Simulation summary

crystal & symmetry & system & functional & remark & result \\
\hline
tetragonal K3BaMn2Al2O8 & P-4 & - & r2SCAN+U & - & cell volume per atom 15.1 Å³ per atom \\
tetragonal KBa3Sn2TaO10 & I4mm & - & r²SCAN & - & cell volume per atom 14.8 Å³ per atom \\
chalcopyrite LiInTe2 & - & - & r2SCAN+rVV10 & - & area-weighted mean surface energy from the Wulff construction 0.45 J/m^2; fraction of the Wulff shape covered by the predominant {hkl} family 45 %; equilibrium crystal shape (ECS) flatness 1; elongation of the equilibrium morphology 1.12; sphericity of the equilibrium crystal shape 0.93; formation energy of a 5 nm nanoparticle -0.629 eV atom⁻¹ \\
MgMo2O5 & Cmcm & - & r2SCAN+U & - & formation enthalpy -2.21 eV atom⁻¹ \\
monoclinic lanthanum titanium vanadium oxide La2TiVO6 & P21/c & double counting: fixed, kelvin: 600 & r2SCAN+DMFT at 600 K with a fixed double counting & - & magnetic-ion contribution to the states at the poorer edge of the DMFT gap (0 if there is no gap or a wide band sets it) 0.00 % \\
tetragonal CeZnAsN(102) slab & P4/nmm & - & r2SCAN+rVV10 & - & surface energy 0.93 J/m^2 \\
Na3NbO4 & P2/c & - & HSEsol & - & formation enthalpy -2.32 eV atom⁻¹ \\
GdSb8(BF4)7F36 & Pm & - & r2SCAN+rVV10 & the magnetic order is undecided & magnetization M 0.09 Bohr magnetons per atom \\
orthorhombic K3Mn2H2Cl5 & Immm & - & r2SCAN+rVV10 & - & cell volume per atom 21.3 Å³ per atom \\
tetragonal cobalt boride Co20B7 & I4 & - & r²SCAN & - & density ρ 8.30 g/cm^3; ΔE vs. competing phases 70 meV/atom; cohesive energy (E_coh) 5.18 eV atom⁻¹; D(E_F) 0.57 per eV per atom \\
rhombohedral thallium indium oxide TlInO2 & R-3m & - & r²SCAN & - & cell volume per atom 15.5 Å³ per atom \\
cubic Sc-Hf-Ni compound ScHf3Ni12 & Im-3m & - & r²SCAN & - & shear modulus 97 GPa; elastic modulus (E) 248 GPa \\
Cs4BaCl6 & R-3c & - & r²SCAN & - & calculated minimum direct band gap 5.62 eV \\
HfZr3O8 & P-42m & (110) surface & r²SCAN & - & surface energy 1.62 J/m^2 \\
tetragonal manganese aluminum germanide MnAl2Ge & P4/nmm & - & r²SCAN & - & density ρ 5.00 g/cm^3; ΔE vs. competing phases 190 meV/atom; cohesive energy (E_coh) 3.58 eV atom⁻¹; D(E_F) 0.49 per eV per atom \\
rhombohedral Ni12Ge4BTe7 & R3m & - & r²SCAN & - & formation enthalpy -0.14 eV atom⁻¹ \\